Relaxed structures from a DFT study of an Al vacancy near the interface of pseudomorphic Al0.25Ga0.75N on GaN(0001)

They can include metastable forms and reference structures, such as a clean host or a free molecule. Learned potentials proposed many of the starting structures, and made any amorphous part.

A periodic cell (Al19Ga140N160, charge +1, net moment 2 μB), relaxed in r2SCAN:
319
Lattice="12.7344 0 0 0 11.0283 0 0 0 25.7721" pbc="T T T"
N 6.387 7.344 0.646
N 0.018 1.832 0.712
N 3.202 1.832 0.656
N 6.382 1.833 0.706
N 9.566 1.828 0.671
N 1.609 4.588 0.702
N 4.794 4.594 0.692
N 7.973 4.586 0.71
N 11.162 4.586 0.718
N 0.025 7.345 0.663
N 3.211 7.343 0.686
N 9.571 7.346 0.713
N 1.616 10.1 0.703
N 4.797 10.095 0.684
N 7.973 10.098 0.697
N 11.161 10.101 0.715
Ga 1.616 0.914 1.337
Ga 4.785 0.91 1.33
Ga 7.977 0.912 1.339
Ga 11.155 0.915 1.345
Ga 3.202 3.665 1.333
Ga 6.38 3.67 1.348
Ga 9.567 3.661 1.344
Ga 1.611 6.429 1.334
Ga 4.801 6.431 1.335
Ga 7.971 6.429 1.339
Ga 11.17 6.43 1.343
Ga 0.021 9.177 1.34
Ga 3.206 9.18 1.339
Ga 6.383 9.175 1.335
Ga 0.02 3.669 1.353
Ga 9.566 9.185 1.351
N 1.604 0.915 3.29
N 4.782 0.913 3.285
N 7.968 0.914 3.291
N 11.15 0.916 3.297
N 0.011 3.672 3.302
N 3.195 3.67 3.286
N 6.374 3.672 3.296
N 9.559 3.67 3.296
N 1.603 6.431 3.287
N 4.788 6.43 3.287
N 7.965 6.43 3.29
N 11.155 6.431 3.295
N 0.011 9.184 3.293
N 3.195 9.184 3.29
N 6.376 9.182 3.287
N 9.558 9.187 3.299
Ga 0.01 1.833 3.935
Ga 3.193 1.834 3.933
Ga 6.374 1.832 3.931
Ga 9.557 1.833 3.939
Ga 1.603 4.592 3.932
Ga 4.783 4.592 3.933
Ga 7.967 4.591 3.934
Ga 11.151 4.592 3.936
Ga 0.011 7.348 3.937
Ga 3.194 7.348 3.932
Ga 6.376 7.348 3.937
Ga 9.559 7.348 3.934
Ga 1.602 10.105 3.931
Ga 4.785 10.104 3.931
Ga 7.965 10.105 3.935
Ga 11.152 10.105 3.935
N 0.001 1.837 5.889
N 3.185 1.837 5.887
N 6.367 1.837 5.887
N 9.55 1.837 5.892
N 1.593 4.595 5.887
N 4.776 4.595 5.887
N 7.959 4.595 5.889
N 11.142 4.594 5.89
N 0.001 7.35 5.89
N 3.185 7.351 5.886
N 6.367 7.351 5.89
N 9.55 7.351 5.889
N 1.593 10.107 5.886
N 4.777 10.108 5.886
N 7.958 10.108 5.889
N 11.143 10.107 5.889
Ga 1.592 0.918 6.525
Ga 4.776 0.918 6.527
Ga 7.957 0.918 6.529
Ga 11.142 0.918 6.527
Ga -0.001 3.676 6.527
Ga 3.184 3.676 6.526
Ga 6.367 3.676 6.528
Ga 9.549 3.676 6.529
Ga 1.592 6.432 6.527
Ga 4.775 6.432 6.528
Ga 7.958 6.432 6.529
Ga 11.141 6.433 6.528
Ga 0 9.19 6.526
Ga 3.184 9.189 6.526
Ga 6.367 9.19 6.529
Ga 9.549 9.189 6.529
N 1.583 0.921 8.48
N 4.768 0.921 8.483
N 7.95 0.921 8.486
N 11.132 0.921 8.483
N 3.176 3.679 8.482
N 6.359 3.68 8.486
N 9.54 3.68 8.486
N 12.724 3.679 8.486
N 1.582 6.436 8.483
N 4.767 6.435 8.484
N 7.949 6.435 8.485
N 11.131 6.436 8.485
N 3.176 9.192 8.485
N 6.359 9.192 8.485
N 9.54 9.191 8.488
N 12.725 9.192 8.482
Ga 3.175 1.841 9.114
Ga 6.359 1.841 9.121
Ga 9.541 1.842 9.119
Ga 12.725 1.839 9.117
Ga 1.583 4.598 9.118
Ga 4.766 4.598 9.122
Ga 7.95 4.6 9.126
Ga 11.13 4.599 9.122
Ga 3.174 7.353 9.119
Ga 6.358 7.355 9.121
Ga 9.539 7.353 9.124
Ga 12.723 7.354 9.118
Ga 1.581 10.112 9.116
Ga 4.769 10.112 9.121
Ga 7.948 10.112 9.125
Ga 11.133 10.112 9.12
N 3.167 1.844 11.07
N 6.352 1.847 11.081
N 9.533 1.848 11.077
N 12.716 1.84 11.075
N 1.576 4.601 11.078
N 4.758 4.603 11.083
N 7.942 4.608 11.088
N 11.119 4.604 11.083
N 3.166 7.352 11.079
N 6.349 7.357 11.079
N 9.527 7.353 11.086
N 12.712 7.356 11.075
N 1.572 10.114 11.074
N 4.764 10.114 11.082
N 7.939 10.115 11.087
N 11.125 10.116 11.079
Ga 1.575 0.925 11.707
Ga 4.758 0.928 11.709
Ga 7.943 0.928 11.715
Ga 11.122 0.926 11.713
Ga 3.166 3.68 11.711
Ga 6.351 3.686 11.714
Ga 9.528 3.684 11.722
Ga 12.714 3.681 11.699
Ga 1.569 6.439 11.711
Ga 4.759 6.44 11.717
Ga 7.933 6.443 11.731
Ga 11.12 6.441 11.721
Ga 3.165 9.194 11.698
Ga 6.35 9.19 11.725
Ga 9.533 9.193 11.709
Ga 12.716 9.194 11.711
N 3.158 9.193 13.649
N 1.599 0.943 13.67
N 4.725 0.95 13.671
N 7.967 0.949 13.678
N 11.085 0.946 13.677
N 3.16 3.65 13.677
N 6.346 3.694 13.674
N 9.516 3.659 13.692
N 12.704 3.683 13.65
N 1.53 6.458 13.677
N 4.779 6.459 13.686
N 7.887 6.468 13.708
N 11.134 6.462 13.691
N 6.343 9.154 13.697
N 9.528 9.19 13.663
N 12.709 9.163 13.675
Al 3.159 1.844 14.267
Ga 6.345 1.85 14.291
Ga 12.711 1.844 14.283
Al 9.526 1.852 14.28
Ga 1.562 4.6 14.28
Ga 4.745 4.609 14.296
Ga 7.931 4.619 14.32
Ga 11.116 4.604 14.293
Ga 3.155 7.355 14.284
Al 6.321 7.356 14.314
Ga 9.51 7.359 14.317
Al 12.701 7.362 14.274
Ga 1.567 10.115 14.282
Ga 4.746 10.123 14.276
Ga 7.94 10.122 14.286
Ga 11.118 10.118 14.288
N 3.156 1.841 16.161
N 9.527 1.863 16.177
N 12.712 1.878 16.243
N 1.524 4.58 16.237
N 3.139 7.388 16.25
N 12.688 7.36 16.171
N 1.598 10.093 16.243
N 4.708 10.109 16.227
N 7.974 10.108 16.239
N 11.086 10.1 16.249
N 6.345 1.895 16.254
N 4.767 4.588 16.266
N 7.894 4.63 16.307
N 11.143 4.589 16.256
N 6.28 7.354 16.255
N 9.483 7.39 16.305
Ga 1.575 0.923 16.841
Ga 4.743 0.934 16.839
Ga 7.944 0.941 16.847
Ga 11.114 0.935 16.843
Ga 3.138 3.663 16.833
Al 12.703 3.678 16.84
Ga 1.535 6.435 16.833
Al 3.162 9.196 16.827
Ga 6.334 9.215 16.83
Ga 12.71 9.192 16.843
Al 6.336 3.695 16.853
Ga 9.522 3.692 16.86
Ga 4.69 6.423 16.948
Ga 11.11 6.444 16.856
Ga 7.862 6.488 16.926
Al 9.526 9.209 16.852
N 6.323 3.728 18.746
N 12.706 3.673 18.734
N 3.195 9.147 18.72
N 9.552 9.211 18.747
N 6.37 9.463 18.718
N 1.617 0.921 18.801
N 4.714 0.966 18.796
N 7.992 1.001 18.804
N 11.099 0.953 18.803
N 3.138 3.63 18.79
N 9.521 3.682 18.823
N 1.529 6.442 18.788
N 11.152 6.462 18.818
N 12.727 9.153 18.802
N 7.818 6.529 19.056
Ga 4.705 4.647 19.343
Ga 3.225 7.275 19.32
Al 3.162 1.839 19.404
Ga 12.731 1.84 19.408
Ga 6.339 1.858 19.404
Al 9.553 1.867 19.413
Ga 1.554 4.587 19.397
Ga 11.139 4.6 19.425
Al -0.001 7.359 19.407
Ga 1.6 10.083 19.401
Ga 4.731 10.126 19.402
Ga 11.149 10.127 19.412
Ga 7.998 10.165 19.412
Ga 7.912 4.56 19.479
Ga 9.598 7.42 19.469
N 6.8 7.32 19.677
N 6.576 7.266 21.078
N 3.2 1.827 21.291
N 9.575 1.827 21.299
N 4.829 4.573 21.307
N 0.042 7.348 21.293
N 3.252 7.367 21.293
N 4.771 10.067 21.348
N 0.019 1.867 21.365
N 6.377 1.866 21.359
N 7.959 4.53 21.408
N 1.574 4.568 21.354
N 11.197 4.57 21.377
N 9.617 7.392 21.402
N 1.654 10.074 21.354
N 8.035 10.092 21.358
N 11.139 10.087 21.368
Ga 1.628 6.425 21.949
Ga 4.82 6.405 21.898
Al 3.213 9.169 21.942
Ga 6.416 9.188 21.897
Ga 1.615 0.909 21.969
Ga 4.784 0.911 21.967
Ga 7.984 0.927 21.974
Ga 11.16 0.915 21.979
Ga 9.593 3.638 21.998
Al 0.022 3.664 21.976
Ga 3.194 3.659 21.954
Al 6.378 3.657 21.971
Ga 8.081 6.369 22
Ga 11.212 6.425 21.993
Ga 0.029 9.177 21.974
Al 9.589 9.196 21.992
N 3.208 9.172 23.833
N 1.649 0.928 23.92
N 4.761 0.921 23.915
N 8.012 0.93 23.924
N 11.13 0.931 23.93
N 3.211 3.63 23.907
N 9.577 3.623 23.942
N 0.024 3.667 23.864
N 6.382 3.664 23.856
N 1.596 6.447 23.904
N 7.96 6.439 23.921
N 11.213 6.442 23.938
N 4.865 6.453 23.852
N 0.025 9.142 23.925
N 6.397 9.116 23.857
N 9.579 9.185 23.873
Ga 0.024 1.833 24.537
Al 3.205 1.828 24.532
Ga 6.383 1.829 24.532
Ga 1.614 4.586 24.525
Ga 4.803 4.589 24.516
Ga 7.975 4.571 24.539
Ga 11.174 4.581 24.547
Al 0.037 7.345 24.542
Ga 3.222 7.346 24.508
Al 6.402 7.341 24.526
Ga 9.589 7.353 24.543
Ga 1.624 10.096 24.526
Ga 4.798 10.084 24.503
Ga 7.983 10.094 24.52
Ga 11.168 10.102 24.542
Al 9.572 1.823 24.552

A periodic cell (Al19Ga140N160, charge +2, net moment 1 μB), relaxed in r2SCAN:
319
Lattice="12.7344 0 0 0 11.0283 0 0 0 25.7721" pbc="T T T"
N 6.353 7.338 0.641
N 3.171 1.822 0.671
N 6.354 1.825 0.712
N 9.534 1.825 0.667
N 12.718 1.828 0.717
N 1.574 4.581 0.721
N 4.762 4.581 0.714
N 7.942 4.588 0.7
N 11.128 4.583 0.717
N 3.169 7.34 0.71
N 9.528 7.338 0.694
N 12.715 7.341 0.671
N 1.577 10.096 0.716
N 4.767 10.09 0.69
N 7.938 10.089 0.684
N 11.123 10.095 0.711
Ga 1.582 0.91 1.349
Ga 4.758 0.903 1.34
Ga 7.949 0.902 1.338
Ga 11.122 0.91 1.347
Ga 3.169 3.655 1.349
Ga 9.533 3.658 1.344
Ga 1.57 6.425 1.349
Ga 4.767 6.425 1.341
Ga 7.935 6.426 1.342
Ga 11.128 6.426 1.345
Ga 3.173 9.179 1.35
Ga 6.352 9.167 1.337
Ga 9.53 9.177 1.345
Ga 12.718 9.173 1.349
Ga 6.354 3.663 1.354
Ga 12.719 3.663 1.364
N 1.584 0.913 3.297
N 4.765 0.909 3.29
N 7.951 0.908 3.289
N 11.13 0.912 3.296
N 3.175 3.666 3.297
N 6.359 3.668 3.299
N 9.539 3.667 3.293
N 12.723 3.669 3.307
N 1.58 6.428 3.297
N 4.769 6.427 3.29
N 7.946 6.427 3.29
N 11.131 6.428 3.294
N 3.176 9.183 3.296
N 6.358 9.178 3.287
N 9.538 9.181 3.292
N 12.724 9.181 3.297
Ga 3.176 1.829 3.938
Ga 6.359 1.828 3.931
Ga 9.54 1.83 3.937
Ga 12.725 1.83 3.938
Ga 1.584 4.589 3.937
Ga 4.767 4.589 3.935
Ga 7.95 4.589 3.936
Ga 11.131 4.589 3.937
Ga 3.176 7.345 3.934
Ga 6.358 7.345 3.939
Ga 9.54 7.345 3.935
Ga 12.724 7.345 3.94
Ga 1.583 10.102 3.934
Ga 4.769 10.101 3.934
Ga 7.948 10.1 3.933
Ga 11.132 10.102 3.934
N 3.181 1.836 5.89
N 6.364 1.836 5.886
N 9.546 1.837 5.889
N 12.731 1.836 5.89
N 1.589 4.593 5.89
N 4.773 4.594 5.889
N 7.955 4.595 5.889
N 11.138 4.594 5.891
N 3.181 7.35 5.887
N 6.365 7.35 5.891
N 9.546 7.35 5.889
N 12.73 7.349 5.891
N 1.589 10.107 5.887
N 4.774 10.107 5.887
N 7.955 10.106 5.887
N 11.138 10.106 5.888
Ga 1.589 0.917 6.524
Ga 4.773 0.917 6.523
Ga 7.955 0.917 6.521
Ga 11.139 0.917 6.522
Ga 3.181 3.675 6.524
Ga 6.364 3.675 6.524
Ga 9.547 3.675 6.525
Ga 12.732 3.675 6.525
Ga 1.59 6.431 6.524
Ga 4.772 6.431 6.525
Ga 7.956 6.431 6.527
Ga 11.139 6.432 6.526
Ga 3.181 9.188 6.523
Ga 6.364 9.188 6.525
Ga 9.547 9.188 6.525
Ga 12.732 9.189 6.523
N 1.595 0.922 8.481
N 4.777 0.923 8.48
N 7.96 0.923 8.478
N 11.146 0.923 8.479
N 0.004 3.68 8.484
N 3.186 3.681 8.481
N 6.37 3.681 8.486
N 9.552 3.681 8.485
N 1.596 6.436 8.481
N 4.779 6.437 8.483
N 7.962 6.436 8.487
N 11.145 6.438 8.486
N 0.004 9.194 8.48
N 3.186 9.193 8.481
N 6.369 9.193 8.483
N 9.554 9.192 8.486
Ga 0.004 1.84 9.111
Ga 3.186 1.843 9.111
Ga 6.369 1.84 9.11
Ga 9.554 1.84 9.106
Ga 1.598 4.601 9.115
Ga 4.776 4.599 9.112
Ga 7.962 4.6 9.117
Ga 11.147 4.599 9.11
Ga 0.007 7.357 9.11
Ga 3.186 7.356 9.112
Ga 6.37 7.356 9.113
Ga 9.554 7.354 9.115
Ga 1.595 10.114 9.113
Ga 4.777 10.114 9.111
Ga 7.96 10.115 9.108
Ga 11.15 10.114 9.108
N 0.01 1.845 11.073
N 6.373 1.845 11.072
N 9.56 1.846 11.065
N 3.191 1.851 11.07
N 1.605 4.608 11.079
N 4.779 4.606 11.075
N 7.967 4.607 11.091
N 11.152 4.604 11.075
N 0.016 7.361 11.071
N 3.194 7.358 11.073
N 6.377 7.361 11.081
N 9.56 7.356 11.088
N 1.601 10.118 11.075
N 4.781 10.12 11.072
N 7.965 10.123 11.069
N 11.158 10.12 11.07
Ga 1.603 0.928 11.703
Ga 4.778 0.93 11.701
Ga 7.968 0.933 11.698
Ga 11.153 0.93 11.699
Ga 0.014 3.683 11.691
Ga 3.193 3.685 11.71
Ga 6.365 3.682 11.691
Ga 9.566 3.679 11.692
Ga 1.607 6.444 11.711
Ga 4.78 6.441 11.702
Ga 7.964 6.446 11.706
Ga 11.165 6.441 11.694
Ga 0.013 9.198 11.703
Ga 3.191 9.195 11.698
Ga 6.373 9.207 11.694
Ga 9.562 9.209 11.679
N 0.017 3.69 13.648
N 9.57 9.216 13.637
N 1.637 0.949 13.671
N 4.752 0.953 13.665
N 8.001 0.957 13.664
N 11.127 0.953 13.668
N 3.202 3.661 13.684
N 6.364 3.687 13.657
N 9.57 3.65 13.669
N 1.59 6.466 13.686
N 4.818 6.464 13.674
N 7.942 6.468 13.725
N 11.206 6.461 13.671
N 0.017 9.167 13.672
N 3.196 9.192 13.655
N 6.377 9.182 13.66
Ga 7.969 4.569 14.228
Al 6.348 7.397 14.235
Ga 9.607 7.389 14.218
Ga 6.372 1.84 14.277
Al 9.565 1.844 14.261
Ga 0.018 1.851 14.275
Al 3.195 1.855 14.268
Ga 1.607 4.609 14.286
Ga 4.782 4.622 14.302
Ga 11.165 4.603 14.272
Al 0.034 7.369 14.27
Ga 3.21 7.363 14.307
Ga 1.611 10.123 14.28
Ga 4.779 10.13 14.278
Ga 7.97 10.131 14.268
Ga 11.168 10.13 14.271
N 0.015 1.892 16.239
N 3.194 1.865 16.166
N 6.377 1.889 16.24
N 9.564 1.861 16.163
N 11.187 4.593 16.243
N 0.037 7.366 16.175
N 6.379 7.403 16.167
N 9.593 7.409 16.243
N 1.643 10.102 16.244
N 4.747 10.112 16.223
N 8.02 10.115 16.217
N 11.134 10.107 16.236
N 1.575 4.597 16.251
N 4.826 4.624 16.29
N 7.939 4.586 16.256
N 3.25 7.386 16.299
Ga 7.975 6.465 16.414
Ga 1.613 0.937 16.836
Ga 4.77 0.933 16.839
Ga 7.977 0.937 16.838
Ga 11.155 0.942 16.823
Al 0.02 3.688 16.838
Ga 3.192 3.687 16.847
Al 6.362 3.677 16.834
Ga 9.578 3.679 16.828
Ga 11.195 6.443 16.819
Ga 0.024 9.203 16.838
Al 3.208 9.208 16.847
Al 9.565 9.229 16.812
Ga 1.631 6.448 16.855
Ga 4.868 6.475 16.926
Ga 6.384 9.251 16.89
N 0 3.699 18.735
N 6.343 3.657 18.729
N 3.187 9.2 18.739
N 9.565 9.226 18.709
N 6.369 9.362 18.749
N 1.619 0.951 18.797
N 4.706 0.98 18.792
N 8.021 0.986 18.795
N 11.124 0.966 18.788
N 3.176 3.66 18.809
N 9.553 3.677 18.799
N 1.628 6.467 18.819
N 11.213 6.46 18.79
N 0.009 9.162 18.803
N 4.972 6.475 19.031
Al 3.166 1.849 19.411
Ga 6.347 1.775 19.4
Al 9.57 1.83 19.409
Ga 0.013 1.863 19.411
Ga 1.589 4.606 19.426
Ga 11.164 4.599 19.428
Al 0.074 7.37 19.409
Ga 1.609 10.124 19.412
Ga 4.785 10.121 19.379
Ga 7.934 10.122 19.384
Ga 11.179 10.162 19.406
Ga 7.909 4.307 19.508
Ga 4.769 4.527 19.468
Ga 3.225 7.417 19.474
Ga 9.857 7.561 19.496
N 6.251 6.786 19.664
N 6.235 7.162 21.051
N 3.158 1.818 21.297
N 9.539 1.827 21.292
N 12.704 7.343 21.29
N 9.512 7.374 21.335
N 4.703 10.076 21.344
N 7.973 10.065 21.342
N 6.351 1.851 21.355
N 12.718 1.868 21.364
N 4.772 4.515 21.397
N 7.907 4.532 21.373
N 1.538 4.567 21.375
N 11.159 4.567 21.37
N 3.139 7.383 21.403
N 1.601 10.081 21.365
N 11.088 10.078 21.353
Ga 7.905 6.401 21.91
Ga 6.323 9.17 21.851
Ga 1.577 0.907 21.984
Ga 4.743 0.903 21.974
Ga 7.947 0.903 21.972
Ga 11.127 0.913 21.983
Ga 3.138 3.627 22.002
Al 6.323 3.628 22.01
Ga 9.563 3.637 22.005
Al 12.722 3.66 21.988
Ga 1.546 6.422 21.998
Ga 4.678 6.365 21.99
Ga 11.147 6.409 21.999
Al 3.155 9.188 21.989
Al 9.521 9.203 21.982
Ga 12.718 9.177 21.983
N 6.344 9.098 23.83
N 1.606 0.925 23.93
N 4.724 0.919 23.922
N 7.975 0.916 23.917
N 11.089 0.924 23.926
N 3.158 3.616 23.942
N 9.531 3.62 23.933
N 6.348 3.652 23.876
N 12.712 3.662 23.87
N 1.529 6.437 23.938
N 4.786 6.43 23.914
N 7.889 6.44 23.854
N 11.151 6.44 23.927
N 12.713 9.136 23.927
N 3.158 9.177 23.869
N 9.534 9.17 23.852
Ga 6.35 1.814 24.545
Ga 12.717 1.828 24.547
Ga 4.756 4.567 24.549
Ga 7.932 4.579 24.532
Ga 3.157 7.347 24.543
Al 6.341 7.332 24.522
Ga 9.52 7.341 24.525
Ga 1.575 10.096 24.547
Ga 4.759 10.079 24.512
Ga 7.93 10.076 24.507
Ga 11.121 10.093 24.543
Al 3.165 1.815 24.555
Al 9.53 1.815 24.551
Ga 1.565 4.576 24.554
Ga 11.131 4.576 24.552
Al 12.712 7.343 24.557

A periodic cell (Al19Ga140N160, charge +1, net moment 2 μB), relaxed in r2SCAN:
319
Lattice="12.7344 0 0 0 11.0283 0 0 0 25.7721" pbc="T T T"
N 6.348 7.34 0.641
N 3.167 1.823 0.668
N 6.351 1.828 0.704
N 9.531 1.827 0.657
N 12.715 1.829 0.712
N 1.571 4.582 0.718
N 4.76 4.582 0.71
N 7.939 4.589 0.694
N 11.124 4.584 0.706
N 3.164 7.342 0.71
N 9.524 7.34 0.688
N 12.71 7.341 0.665
N 1.573 10.097 0.714
N 4.763 10.092 0.687
N 7.935 10.09 0.676
N 11.118 10.096 0.703
Ga 1.579 0.911 1.343
Ga 4.756 0.905 1.332
Ga 7.946 0.903 1.326
Ga 11.117 0.911 1.337
Ga 3.166 3.656 1.342
Ga 6.352 3.664 1.346
Ga 9.53 3.66 1.333
Ga 1.565 6.426 1.341
Ga 4.763 6.425 1.335
Ga 7.932 6.427 1.333
Ga 11.123 6.426 1.335
Ga 3.169 9.181 1.344
Ga 6.35 9.17 1.329
Ga 9.526 9.178 1.335
Ga 12.713 9.174 1.339
Ga 12.714 3.665 1.354
N 1.582 0.914 3.294
N 4.764 0.91 3.286
N 7.95 0.909 3.281
N 11.129 0.913 3.289
N 3.173 3.667 3.294
N 6.358 3.668 3.294
N 9.537 3.667 3.286
N 12.721 3.67 3.301
N 1.578 6.428 3.293
N 4.767 6.427 3.287
N 7.944 6.427 3.285
N 11.13 6.428 3.288
N 3.174 9.184 3.294
N 6.356 9.179 3.283
N 9.537 9.182 3.287
N 12.722 9.181 3.292
Ga 3.175 1.83 3.935
Ga 6.358 1.828 3.926
Ga 9.538 1.83 3.93
Ga 12.723 1.83 3.933
Ga 1.582 4.589 3.933
Ga 4.766 4.589 3.93
Ga 7.949 4.589 3.93
Ga 11.129 4.589 3.931
Ga 3.174 7.346 3.93
Ga 6.356 7.346 3.934
Ga 9.538 7.346 3.929
Ga 12.722 7.346 3.935
Ga 1.581 10.102 3.93
Ga 4.767 10.102 3.93
Ga 7.947 10.101 3.927
Ga 11.13 10.102 3.928
N 3.182 1.835 5.888
N 6.364 1.835 5.883
N 9.546 1.836 5.885
N 12.731 1.835 5.887
N 1.59 4.593 5.887
N 4.773 4.593 5.885
N 7.956 4.594 5.885
N 11.138 4.593 5.886
N 3.182 7.349 5.885
N 6.364 7.35 5.886
N 9.547 7.349 5.884
N 12.731 7.349 5.888
N 1.589 10.106 5.885
N 4.773 10.106 5.885
N 7.955 10.106 5.883
N 11.138 10.106 5.883
Ga 1.59 0.916 6.523
Ga 4.774 0.916 6.524
Ga 7.955 0.916 6.521
Ga 11.139 0.916 6.521
Ga 3.182 3.674 6.524
Ga 6.364 3.674 6.523
Ga 9.547 3.674 6.523
Ga 12.732 3.674 6.524
Ga 1.59 6.431 6.524
Ga 4.773 6.431 6.524
Ga 7.956 6.431 6.524
Ga 11.139 6.431 6.524
Ga 3.182 9.188 6.524
Ga 6.364 9.188 6.524
Ga 9.547 9.188 6.523
Ga 12.732 9.188 6.522
N 1.597 0.92 8.479
N 4.78 0.92 8.48
N 7.962 0.921 8.478
N 11.147 0.921 8.477
N 0.006 3.679 8.482
N 3.189 3.679 8.481
N 6.371 3.679 8.482
N 9.554 3.679 8.48
N 1.599 6.435 8.48
N 4.781 6.435 8.481
N 7.964 6.435 8.481
N 11.148 6.436 8.481
N 0.006 9.192 8.479
N 3.189 9.191 8.482
N 6.371 9.192 8.48
N 9.555 9.192 8.481
Ga 0.006 1.839 9.113
Ga 3.189 1.842 9.115
Ga 6.372 1.84 9.116
Ga 9.556 1.84 9.11
Ga 1.6 4.599 9.118
Ga 4.78 4.599 9.119
Ga 7.964 4.598 9.117
Ga 11.148 4.598 9.114
Ga 0.009 7.354 9.113
Ga 3.191 7.353 9.118
Ga 6.372 7.354 9.115
Ga 9.556 7.353 9.115
Ga 1.598 10.112 9.116
Ga 4.781 10.112 9.117
Ga 7.962 10.112 9.114
Ga 11.15 10.112 9.112
N 0.014 1.841 11.072
N 3.196 1.848 11.071
N 6.377 1.846 11.075
N 9.563 1.845 11.066
N 1.61 4.605 11.079
N 4.786 4.607 11.081
N 7.971 4.603 11.081
N 11.154 4.602 11.074
N 0.019 7.357 11.072
N 3.201 7.354 11.078
N 6.38 7.358 11.074
N 9.565 7.354 11.078
N 1.605 10.116 11.075
N 4.789 10.116 11.077
N 7.967 10.117 11.073
N 11.159 10.117 11.07
Ga 1.607 0.926 11.709
Ga 4.785 0.927 11.71
Ga 7.971 0.929 11.705
Ga 11.155 0.927 11.704
Ga 0.016 3.682 11.696
Ga 3.199 3.683 11.717
Ga 6.375 3.684 11.705
Ga 9.564 3.68 11.704
Ga 1.611 6.442 11.718
Ga 4.793 6.442 11.72
Ga 7.969 6.442 11.71
Ga 11.164 6.44 11.704
Ga 0.015 9.196 11.708
Ga 3.197 9.193 11.706
Ga 6.379 9.196 11.713
Ga 9.565 9.2 11.69
N 0.023 3.686 13.648
N 9.572 9.203 13.642
N 1.643 0.947 13.672
N 4.76 0.949 13.67
N 11.129 0.948 13.668
N 8.005 0.952 13.666
N 3.21 3.659 13.687
N 6.378 3.692 13.665
N 9.569 3.652 13.673
N 1.597 6.464 13.688
N 4.837 6.466 13.692
N 7.95 6.464 13.689
N 11.204 6.46 13.673
N 0.021 9.164 13.672
N 3.202 9.189 13.659
N 6.385 9.164 13.678
Ga 0.019 1.847 14.281
Ga 6.381 1.845 14.286
Al 9.568 1.845 14.267
Al 3.202 1.851 14.275
Ga 1.612 4.607 14.291
Ga 4.793 4.62 14.313
Ga 7.978 4.599 14.269
Ga 11.167 4.602 14.277
Al 0.034 7.365 14.274
Ga 3.221 7.36 14.317
Al 6.39 7.373 14.286
Ga 9.586 7.369 14.254
Ga 1.614 10.119 14.286
Ga 4.79 10.122 14.289
Ga 7.977 10.124 14.279
Ga 11.165 10.122 14.278
N 0.018 1.885 16.241
N 3.199 1.861 16.169
N 6.383 1.891 16.245
N 9.57 1.853 16.162
N 11.197 4.586 16.239
N 0.046 7.363 16.173
N 6.425 7.374 16.216
N 9.602 7.403 16.239
N 1.646 10.099 16.246
N 4.753 10.108 16.231
N 8.022 10.111 16.222
N 11.137 10.102 16.238
N 1.581 4.594 16.253
N 4.831 4.623 16.296
N 7.952 4.589 16.261
N 3.256 7.385 16.305
Ga 8.014 6.452 16.74
Ga 1.616 0.934 16.841
Ga 4.78 0.933 16.848
Ga 7.983 0.932 16.844
Ga 11.155 0.933 16.835
Al 0.023 3.684 16.84
Al 6.378 3.683 16.845
Ga 9.584 3.672 16.836
Ga 11.201 6.439 16.828
Ga 0.024 9.198 16.844
Al 9.568 9.217 16.822
Ga 3.199 3.686 16.852
Ga 1.631 6.448 16.862
Ga 4.878 6.477 16.936
Al 3.211 9.208 16.854
Ga 6.39 9.236 16.902
N 0.009 3.686 18.735
N 6.373 3.693 18.737
N 3.184 9.209 18.745
N 9.55 9.188 18.713
N 11.115 0.945 18.796
N 1.622 0.95 18.8
N 4.72 0.998 18.798
N 8.021 0.981 18.795
N 3.179 3.663 18.812
N 9.567 3.659 18.797
N 1.612 6.471 18.824
N 11.217 6.452 18.788
N 0.006 9.16 18.803
N 6.361 9.361 18.759
N 4.939 6.486 19.045
Ga 6.373 1.818 19.397
Al 9.562 1.841 19.407
Ga 0.003 1.85 19.408
Al 3.169 1.853 19.411
Ga 7.95 4.525 19.421
Ga 1.587 4.607 19.424
Ga 11.166 4.596 19.409
Al 0.035 7.368 19.409
Ga 9.638 7.395 19.383
Ga 1.598 10.123 19.411
Ga 4.785 10.136 19.381
Ga 7.939 10.115 19.377
Ga 11.145 10.116 19.402
Ga 4.78 4.528 19.464
Ga 3.202 7.423 19.477
N 6.207 6.79 19.688
N 6.209 7.182 21.072
N 3.154 1.822 21.298
N 9.535 1.827 21.293
N 7.904 4.554 21.343
N 12.697 7.346 21.293
N 9.494 7.368 21.312
N 4.695 10.085 21.348
N 7.967 10.066 21.341
N 6.351 1.858 21.355
N 12.713 1.868 21.364
N 4.767 4.521 21.397
N 1.534 4.569 21.377
N 11.156 4.568 21.36
N 3.126 7.388 21.41
N 1.594 10.084 21.367
N 11.082 10.077 21.354
Ga 6.316 9.169 21.84
Ga 7.903 6.406 21.909
Ga 1.572 0.911 21.978
Ga 4.745 0.912 21.966
Ga 7.945 0.903 21.961
Ga 11.119 0.91 21.972
Ga 3.137 3.632 21.996
Al 6.338 3.643 21.982
Ga 9.545 3.65 21.973
Al 12.713 3.663 21.978
Ga 1.532 6.425 21.993
Ga 4.663 6.367 21.994
Ga 11.12 6.421 21.966
Al 3.148 9.194 21.987
Al 9.518 9.184 21.95
Ga 12.708 9.178 21.975
N 6.337 9.101 23.828
N 9.528 9.169 23.836
N 1.602 0.927 23.93
N 4.721 0.923 23.919
N 7.971 0.917 23.913
N 11.085 0.925 23.922
N 3.155 3.618 23.941
N 9.524 3.624 23.918
N 6.347 3.658 23.862
N 12.708 3.664 23.865
N 1.523 6.438 23.938
N 4.777 6.432 23.919
N 7.879 6.444 23.861
N 11.143 6.443 23.912
N 12.708 9.138 23.925
N 3.153 9.18 23.87
Al 3.162 1.817 24.548
Ga 6.348 1.82 24.531
Al 9.526 1.82 24.536
Ga 12.711 1.829 24.537
Ga 1.56 4.578 24.546
Ga 4.755 4.567 24.54
Ga 7.929 4.582 24.52
Ga 11.122 4.58 24.533
Ga 3.148 7.349 24.538
Al 6.335 7.335 24.518
Ga 9.514 7.343 24.512
Al 12.702 7.343 24.544
Ga 1.568 10.098 24.54
Ga 4.757 10.083 24.505
Ga 7.928 10.075 24.491
Ga 11.111 10.093 24.528
